Crystal; Space group; Case; Method; Result
ordered Mg0.375Cd0.125Zn0.5S; P3m1; -; r2SCAN+D4; "calculated largest energy gap near the Fermi level 2.303 eV; calculated HOMO-LUMO gap 2.303 eV"
BaNiO3; P63mc; As substituting for Ni, 1 in 6; DFT-r2SCAN; "calculated largest energy gap near the Fermi level 1.329 eV; calculated HOMO-LUMO gap 0.000 eV"
ordered YSc1.5Al0.5N3; C2; magnesium substituting for scandium (site 2 of 3), 1 in 12; r2SCAN+SOC; "calculated largest energy gap near the Fermi level 1.001 eV; calculated HOMO-LUMO gap 0.000 eV"
GaCsSe2; C2; arsenic substituting for selenium (6-fold site), 1 in 16; DFT-HSE06; "calculated largest energy gap near the Fermi level 1.725 eV; calculated HOMO-LUMO gap 1.551 eV; net spin magnetization integrated over the cell 1 Bohr magnetons; maximum local spin moment 0.427 Bohr magnetons"